{"compound": "HfZr5GaSb2", "space_group": "Amm2", "method": "rSCAN", "remark": "doubtful: it includes the strain energy of another functional's geometry", "ΔH_mix relative to Hf6GaSb2 (P-62m) and Zr6GaSb2 (P-62m) [meV per atom]": -15.97}